Calculated properties

Compound & Space group & System & Method & Result \\
\hline
trigonal scandium tantalum carbide ScTaC & P-3m1, No. 164 & - & r²SCAN+rVV10 & shear modulus 56 GPa; Young's modulus 149 GPa \\
thiospinel CoRh2S4 & Fd-3m, No. 227 & - & r²SCANh & computed energy gap 1.31 eV \\
monoclinic iron nickel antimonide FeNiSb4 & P21/c, No. 14 & - & DFT (r2SCAN) & mean E_vac for a set of vacancies 1.82 eV \\
G-phase Al16Co7Zr6 & - & (111) surface & DFT (r2SCAN) & surface energy per unit area 2.00 J/m² \\
tetragonal intermetallic SrAuIn3 & I4mm, No. 107 & - & DFT (r2SCAN) & bulk modulus 55 GPa \\
orthorhombic hafnium germanide HfGe & Pnma, No. 62 & S at an interstitial site (S_i) & DFT (r2SCAN) & Eb of one added S atom -2.35 eV; effective volume of one added sulfur atom 23.6 Å^3; total magnetic moment of the cell with one extra S atom relative to the pristine cell 0.00 Bohr magnetons \\
Zr8O2N3 & C2/m & - & hybrid DFT (HSE06) & density 7.01 g cm⁻³; energy relative to competing phases 58 meV per atom \\
Pd3Ag4 & R-3m & (10-14) surface & DFT (r2SCAN) & work function Φ 4.64 eV \\
monoclinic CdPSb & C2, No. 5 & (11-2) surface & HSE06, as a correction to r²SCAN+rVV10 & HSE06 ionization potential 5.09 eV; EA (HSE06) 4.41 eV \\
monoclinic B2Ba2CaO6 & C2/m, No. 12 & - & hybrid DFT (HSE06) & computed smallest valence-to-conduction band separation at the same k-point 5.84 eV; density 4.69 g cm⁻³; energy relative to competing phases -23 meV per atom \\
hexagonal titanium mercury nitride Ti2HgN & P63/mmc, No. 194 & - & DFT (r2SCAN) & net magnetic moment μ 0.00 Bohr magnetons per atom \\
orthorhombic potassium sodium indium antimonide K2NaInSb2 & Cmce, No. 64 & - & hybrid DFT (HSE06) & net magnetic moment μ 0.00 Bohr magnetons per atom \\